DFT results

Ca2Ni5O12 (calcium nickel oxide) [P-1] | DFT (PBEsol) | net magnetization 0.00 μB per atom